DFT results

MgVO3 (Cm) was studied in r²SCAN, where its calculated density equals 3.87 g/cm^3, its decomposition energy (negative if stable) equals 111 meV per atom and its cohesive energy equals 5.68 eV atom⁻¹.
Within r²SCAN, LuTi4C5 (R-3m) is found to have a calculated density of 6.51 g/cm^3, a decomposition energy (negative if stable) of 95 meV per atom, a cohesive energy of 6.90 eV atom⁻¹ and a D(EF) of 0.26 per eV per atom.
Within r²SCAN, Pd4Pt3Cu4 (C2/m) is found to have a calculated density of 13.70 g/cm^3, a decomposition energy (negative if stable) of 35 meV per atom, a cohesive energy of 4.54 eV atom⁻¹ and a D(EF) of 0.79 per eV per atom.
Measurements on LaP (Fm-3m) find a cohesive energy of 1050 kJ/mol (heats of formation). Measurements on LaP (cubic, Fm-3m) find a density of 5.18 g/cm³ (theoretical density). LaP (P63/mmc) was studied in PBE, where its calculated density equals 5.16 g/cm^3, its decomposition energy (negative if stable) equals 94 meV per atom, its cohesive energy equals 5.36 eV atom⁻¹ and its D(EF) equals 0.13 per eV per atom.